First-principles data

crystal	space group	case	method	cleavage energy [J/m²]
ordered InSe0.5S0.5	P-3m1, no. 164	2D sheet, 3-layer	PBE+D3(BJ)	0.3
S4 Se2 Zr3	P-1, no. 2	2D sheet, 2-layer	PBE+D3(BJ)	0.4